Formula, System, Method, Remark, Result
ZB InP, "P vacancy neighboring a substitutional Be impurity at the In site, charge +2, atom: In with 3 P at 2.49 to 2.50 Å, 3.1 Å from the defect", PBEsol ΔSCF on r²SCAN geometries, "such values missed their lab check, which had only other elements; one k-point can split like atoms by about 0.3 eV", In 3d XPS chemical shift relative to the defect-free host 0.93 eV
amorphous In-Ga-Zn oxide (In:Ga:Zn = 2:3:1), "In atom (neighbours O at 2.08, 2.11, 2.16, 2.40 and 2.60 Å; H at 1.80 Å; nearest metal Zn at 3.05 Å; 1.8 Å from the defect) at interstitial H (charge -1; as H on metal; nearest metals In at 1.8 Å, Zn at 1.9 Å, Ga at 2.3 Å, In at 2.6 Å and In at 3.5 Å)", r²SCAN ΔSCF, "not checked against measurements; a learned potential made the glass; usually not the lowest form at this charge; includes a lasting rearrangement of the glass; without the cell's charged background, about 0.2 eV higher per unit of positive charge", In 3d core-level shift (CLS) from the mean In binding energy in the pristine film 0.13 eV